Simulation summary

anatase TiO$_2$, F–N complex (F$_{O}$–N$_{O}$), charge 0, Cs symmetry / r2SCAN meta-GGA / ⟨d(N–Ti)⟩ over 3 Ti neighbors of the defect N 1.903 Å / ⟨d(F–Ti)⟩ over 2 Ti neighbors of the defect F 2.058 Å / total magnetic moment (spin contribution) 0 μ_B